Calculated properties

- Sn-doped tetragonal Hf<sub>0.5</sub>Zr<sub>0.5</sub>O<sub>2</sub> (P42/nmc) with 6.25% of the cation sites substituted, coherent with the (111) plane of the polar phase at +2% biaxial strain, in its own most stable orientation, one SQS supercell (Hf<sub>15</sub>Zr<sub>15</sub>Sn<sub>2</sub>O<sub>64</sub>): r2SCAN+rVV10 (remark: the tetragonal cell is distorted, and is tetragonal only on average) mean Born charge of tin 4.38 e, mean Born charge of hafnium 5.22 e, mean Born charge of zirconium 5.33 e, mean Born charge of oxygen -2.61 e